Simulation summary

compound	symmetry	case	functional	remark	result	expt.
Be4 Cd2 S3 Se3	No. 156	-	LDA	-	conduction-band effective mass 0.23 m₀	-
Ag2 Ni1 Sn2	No. 187	-	r2SCAN	-	E_f 0.0 eV atom⁻¹	-
cubic perovskite CsTaO3	-	-	PBEsol	without LO-TO splitting	highest optical phonon frequency at Γ 422 1/cm	-
NiCuIn4	P4/mmm	-	r2SCAN	-	density of states N(E) averaged over approximately EF ± 0.2 eV 0.340 states/eV per atom; unscreened plasma energy averaged over polarisation directions 7.530 eV; ωp (basal plane) 7.670 eV; intraband plasma energy for polarisation parallel to the c axis 7.242 eV; mean ρ0 × λ over crystal directions 9.997 10⁻¹⁶ Ω m²; basal-plane ρλ 9.633 10⁻¹⁶ Ω m²	-
C1 N2 Nb2 V1	No. 8	-	r2SCAN	-	computed bandgap 0.0 eV	-
Bi2 F1 O4 Sc1	No. 12	-	PBEsol	-	static εr 52	-
ScHBr2	P63/mmc	on the lattice of LuHBr2	rVV10	-	frequency of the lowest Γ-point optical mode (negative values denote imaginary frequencies) 15.63 1/cm	-
Li2Ga2S3Se	C2	-	PBEsol	-	V/N 20 A^3/atom	-
monoclinic InSe	C2/m	-	r2SCAN+D3(BJ)	doubtful: two programs disagree under rev-vdW-DF2	computed bandgap 1.3 eV	InSe (phase not stated): band gap 1.23 eV (single crystal, 298 K, indirect)
C1 Se2 Ta1 W1	No. 156	-	r2SCAN+rVV10	-	density of states N(E) averaged over approximately EF ± 0.2 eV 0.370 states/eV per atom	-
Cs1 I1 O6 Ti1	No. 149	-1% biaxial strain in the (0001) plane	r2SCAN+D3(BJ)	-	static εr 9	-
Ge1 Ir3 La2	No. 166	-	vdW-DF2	-	E_f -0.8 eV atom⁻¹	-
Br1 Cl4 I1 Na2 S1	No. 79	-	SOGGA	doubtful: it includes the strain energy of another functional's geometry	E_f -0.9 eV atom⁻¹	-
C1 N1 Nb4	No. 65	on the lattice of Hf4CN	AM05	-	density of states N(E) averaged over approximately EF ± 0.2 eV 0.742 states/eV per atom	-
Cs1 F6 Fe1	No. 166	on the lattice of CsOsF6	LDA+U	-	maximum local spin moment 2.644 Bohr magnetons	-
Br4 Li2 Mg1	No. 65	+1.5% shear strain between [100] and [001]	HSE06	-	computed lowest direct bandgap 5.822 eV; E_strain 0.146 meV atom⁻¹; τ_shear 0.131 GPa	-
CdZr2N	R-3m	-	HSE06	doubtful: it includes the strain energy of another functional's geometry	E_f -1.1 eV atom⁻¹	-
wurtzite-stannite MgCu2SiSe4	-	-1.2% uniaxial strain along [010]	HSE06	-	computed lowest direct bandgap 2.142 eV	-
K2 Na2 S1 Se1	No. 99	-	HSE06	-	computed lowest direct bandgap 3.187 eV; median ħω of optical transitions 6.907 eV	-
Au2 Mg3 Sc2 Zn1	No. 115	-	HSE06	-	E_f -0.5 eV atom⁻¹	-
CsCl-type MnRh	-	+2.4% biaxial strain in the (110) plane, other dimensions held	HSEsol	without LO-TO splitting	highest optical phonon frequency at Γ 222 1/cm	-
Al2 In1 P3	No. 156	+1% biaxial strain in the (0001) plane	PET-MAD-S 1.6 (machine-learned potential)	-	V/N 23 A^3/atom	-
Ag2 Pb1 Se2	No. 164	-	revTPSS	-	E_f -0.2 eV atom⁻¹	-
Cu2 S4 Sn1 Zn1	No. 82	-	evGW0@r2SCAN	-	computed lowest direct bandgap 1.017 eV	-
MgZn3STe3	Amm2	-	WC	-	computed lowest direct bandgap 0.397 eV	-
CrB-type VB	No. 63	-1.2% biaxial strain in the (100) plane	r2SCAN	-	maximum first-shell bond length around boron 1.771 angstrom; lattice strain perpendicular to the (100) planes 0.657 %	-
Ca1 F2	No. 136	-	r2SCAN	-	theoretical density 2.707 g/cm^3; nearest-neighbor distance averaged over all atoms 2.252 angstrom; cell length a 5.176 angstrom; c-axis length 3.575 angstrom; shortest distance between calcium and a neighbouring atom 2.252 angstrom	Ca1 F2 (cubic, Fm-3m): density 3.18 g/cm³ (293 K)
Ga2 S3 Te2	No. 12	-	rVV10	-	bulk modulus 24 GPa	-
In2Al2AsBi3	P3m1	-	PET-OMAD-S (machine-learned potential)	-	bulk modulus 42 GPa	-
Al3 Cu2	No. 164	+3.6% shear strain between [11-20] and [0001]	r2SCAN	-	nearest-neighbor distance averaged over all atoms 2.451 angstrom; shortest Cu–neighbor distance in the first coordination shell 2.446 angstrom; maximum first-shell bond length around copper 2.909 angstrom	-
Ta2GaC MAX phase	-	-	PBEsol	without LO-TO splitting	highest optical phonon frequency at Γ 686 1/cm	-
Al2 In1 N6 Sc3	No. 47	-	N12	-	V/N 10 A^3/atom	-